DFT results

## SrNi<sub>2</sub>P<sub>2</sub> (I4/mmm, No. 139), (100) face, 11.7 Å film
HISS results
remark: doubtful: it includes the strain energy of another functional's geometry
surface energy σ: 0.99 J/m2